Simulation summary

PBEsol+DMFT at 600 K, paramagnetic predicts that KLiMnO2 (C2/m) has a largest instantaneous local magnetic moment along one axis from DMFT of 4.79 μ_B, a maximum persistent local magnetic moment along one axis in the paramagnetic state (DMFT) of 4.8 μ_B and a PM-phase electronic gap within DMFT of 3.2 eV.